{"compound": "La2Pt2Mg intermetallic", "space_group": "P4/mbm", "method": "DFT-PBEsol", "electronic DOS in a window of about ±0.4 eV centered on the Fermi energy [states/eV per atom]": 0.702}
{"compound": "Sc2Te (scandium telluride)", "space_group": "I4/mmm", "system": "neutral Sc on the Te site (ScTe), 30 atoms per supercell", "method": "hybrid DFT (HSE06)", "electronic DOS in a window of about ±0.4 eV centered on the Fermi energy [states/eV per atom]": 0.740}